Computed values

crystal & symmetry & theory & remark & mixing energy relative to BaCu₃O₄ and BaCd₃O₄ in the Cmmm structure [meV/atom] \\
\hline
BaCdCu2O4 & Cmmm & DFT-LDA & doubtful: it includes the strain energy of another functional's geometry & 58.61 \\